Computed values

[SOGGA] TaNbCo [Fmmm] (remark: doubtful: it includes the strain energy of another functional's geometry): formation energy per atom = -0.22 eV/atom
[TM] WGe2 (tungsten digermanide) [Pnma]: DOS within ~0.4 eV of E_F = 0.136 states/eV per atom
[vdW-DF3-opt1] CaRhIrSn2 [P4/nmm], (100) surface, 4.4 Å film: computed band gap = 0.00 eV
[r²SCAN] Ga3Al10Zn2P6As9 [P1], short dopant–dopant distance: closest separation of the Zn atom pair = 3.734 Å
[HSE] SrMg4Ag2 [P42/mnm], (001) surface plane, slab thickness = 11.4 Å: computed band gap = 0.00 eV
[optB86b-vdW] In2PAs [Pmn21], (110) surface, 8.2 Å film: ionisation energy = 4.99 eV
[LDA] MnFeAl2 [Fm-3m], (110) surface plane, slab thickness = 8.2 Å: DOS within ~0.2 eV of E_F = 0.768 states/eV per atom, spin polarization near the Fermi level = -45.36 %, largest single-site spin moment (m_max) = 2.603 Bohr magnetons
[Stillinger-Weber (force field)] HgZn2S3 [Fdd2]: average volume per atom = 21.5 Å3/atom
[DD-r2SCANH] Sr4PbO5 [I4], neutral Cu(i) center, calculated in a cell of 30 atoms: computed energy gap between occupied and unoccupied states = 1.985 eV, M_tot per cell = 1 Bohr magnetons, largest single-site spin moment (m_max) = 0.263 Bohr magnetons
[HISS] ZrAuGa [P-6m2]: computed band gap = 0.00 eV
[HSE] BaSrSiO4 [P21/m]: lattice parameter along the a axis = 5.646 Å, b = 5.838 Å, c = 7.231 Å
[HISS] MoO2Cl2 (molybdenum(VI) dichloride dioxide) [Cc], neutral Mo(i) center, calculated in a cell of 30 atoms (remark: doubtful): computed largest energy gap near the Fermi level = 1.619 eV
[MS-PBEl] CaMgGe [Pnma], (100) surface plane, slab thickness = 7.4 Å: E_vac − E_CBM = 1.82 eV
[GGA-PBEsol] chromium gallium carbide MAX phase [P63/mmc], As(Ga) center, 1-in-8 replacement: lattice parameter along the a axis = 2.856 Å, c = 12.22 Å, average bond length at the dopant site (12 nearest neighbors) = 2.706 Å, relative variation of the volume per atom = 0.439 %
[HSE] Cs2CoS2F [P-3m1]: computed band gap = 2.18 eV
[HSE] Y3MoO6 [R-3]: formation energy per atom = -3.22 eV/atom